{"formula": "PtSeO3", "sg": "P21/m, monoclinic", "xc": "r²SCAN+rVV10", "volume per atom [A^3/atom]": 14.6}
{"formula": "Li3Sr2USe6", "sg": "C2/m, monoclinic", "xc": "r²SCAN+rVV10", "volume per atom [A^3/atom]": 25.3}
{"formula": "PdPtSb", "sg": "Pnma, orthorhombic", "case": "121Sb Mössbauer spectrum", "xc": "r²SCAN", "chemical isomer shift of antimony with respect to InSb [mm/s]": 0.96, "Sb Mössbauer quadrupole coupling constant e²qQ [mm/s]": -7.02, "principal EFG component Vzz at the Sb site [×10²¹ V/m²]": 16.0, "quadrupole asymmetry parameter for antimony": 0.19}
{"formula": "SrIn3Ga", "sg": "I4mm, tetragonal", "xc": "r²SCAN", "hyperbolic bandwidth [eV]": 0.13, "⟨ε2^inter⟩ (800–2500 nm)": 26}
{"formula": "NaCa3RuO6", "sg": "R-3c", "xc": "r²SCAN", "energy offset ΔE to the next same-spin valence band [eV]": 0.00}
{"formula": "YbHgF4", "sg": "P4/mmm", "xc": "r²SCAN", "spontaneous magnetization [T]": 0.093, "spin polarization P at the Fermi energy [%]": -80}
{"formula": "CaMn2HfO6", "sg": "R3", "xc": "r²SCAN+U", "nearest-neighbour bond length d(Mn–O) [Å]": 1.91, "nearest-neighbour bond length d(Hf–O) [Å]": 2.06, "nearest-neighbour bond length d(Ca–O) [Å]": 2.29}
{"formula": "Na3PuO4(O2)", "sg": "P21/c, monoclinic", "xc": "r²SCAN shifted to the HSE06 gap", "calculated optical absorption onset relative to Eg [eV]": 0.16, "E_onset (direct absorption, α = 10/μm) [eV]": 2.94, "589 nm absorption coefficient due to k-conserving transitions [per μm]": 0.00, "theoretical maximum power conversion efficiency of a 0.5 μm thick solar cell from direct absorption [%]": 8.9}
{"formula": "Mg14GaAl", "sg": "Amm2, orthorhombic", "xc": "r²SCAN", "stiffness coefficient c44 [GPa]": 17.4, "stiffness coefficient c55 [GPa]": 18.5, "stiffness coefficient c66 [GPa]": 19.8}
{"formula": "Ca2CuAg3", "sg": "Fmmm", "xc": "r²SCAN", "occupation n_3d per Cu atom": 9.9, "EF-referenced center of mass of the occupied Cu 3d partial DOS [eV]": -2.57, "occupation n_4d per Ag atom": 9.9, "EF-referenced center of mass of the occupied Ag 4d partial DOS [eV]": -5.08}
{"formula": "La6CuIn3", "sg": "Pnnm, orthorhombic", "xc": "r²SCAN", "volume per atom [A^3/atom]": 31.6}
{"formula": "Sr5Fe4MoO15", "sg": "C2/m", "xc": "HSE", "calculated E_gap [eV]": 0.62}